Computed values

When MoVS3Se in Cm, no. 8 is calculated with PBEsol+DMFT, the largest lasting moment of a d shell in the paramagnet is 0.495 μB, the largest instantaneous moment of a d shell is 1.819 μB and the mass enhancement of the quasiparticles is 1.466. We ran PBEsol+DMFT on the point defect Cr_Ta in TaZrHfS6 in P3m1, no. 156 (1 out of 4) and found that its largest lasting moment of a d shell in the paramagnet is 3.245 μB and its largest instantaneous moment of a d shell is 3.462 μB. We ran PBEsol+DMFT on PdCoY2C in C2/m, no. 12 and found that its largest lasting moment of a d shell in the paramagnet is 0.208 μB, its largest instantaneous moment of a d shell is 1.480 μB and its mass enhancement of the quasiparticles is 1.214. When the point defect Al_Nb^0 in L21 AlCo2Nb (supercell size: 32 atoms) is calculated with PBEsol+DMFT, the largest lasting moment of a d shell in the paramagnet is 0.567 μB and the largest instantaneous moment of a d shell is 1.705 μB. We ran PBEsol+DMFT on a neutral Mn vacancy in MnFeGe in P-62m (27-atom cell) and found that its largest lasting moment of a d shell in the paramagnet is 3.034 μB and its largest instantaneous moment of a d shell is 3.299 μB. We ran PBEsol+DMFT on Ti2FeCoSb2 in I-42d and found that its largest lasting moment of a d shell in the paramagnet is 0.967 μB and its largest instantaneous moment of a d shell is 1.865 μB. We ran PBEsol+DMFT on Ni2MgSi2 in I4/mmm, no. 139 and found that its largest lasting moment of a d shell in the paramagnet is 0.050 μB, its largest instantaneous moment of a d shell is 0.955 μB and its mass enhancement of the quasiparticles is 1.135. When FeNa3SiCO7 in P2_1/m, no. 11 is calculated with PBEsol+DMFT (remark: not the ground state), the largest lasting moment of a d shell in the paramagnet is 4.732 μB and the largest instantaneous moment of a d shell is 4.756 μB. When a (1 0 1)-oriented surface of Al3FeMn2 in P4/mmm, no. 123 (5.4 Å slab) is calculated with PBEsol+DMFT, the largest lasting moment of a d shell in the paramagnet is 3.608 μB and the largest instantaneous moment of a d shell is 3.731 μB. We ran PBEsol+DMFT on the point defect Hf_V in A15 AuV3 in Pm-3n, no. 223 (1 out of 24) and found that its largest lasting moment of a d shell in the paramagnet is 0.571 μB and its largest instantaneous moment of a d shell is 1.997 μB. We ran PBEsol+DMFT on Cr2Se2ClI in Pmm2, no. 25 and found that its largest lasting moment of a d shell in the paramagnet is 3.263 μB and its largest instantaneous moment of a d shell is 3.465 μB. We ran PBEsol+DMFT on the point defect Ir_Mn (next to 8 Mn) in D03 Mn3Si (8.33% Ir doping) and found that its largest lasting moment of a d shell in the paramagnet is 2.275 μB and its largest instantaneous moment of a d shell is 2.730 μB.